First-principles data

Task: estimate the r2SCAN meta-GGA result for Ti3Zr2Si4 (No. 92).
Answer: mean atomic volume 16 Å3/atom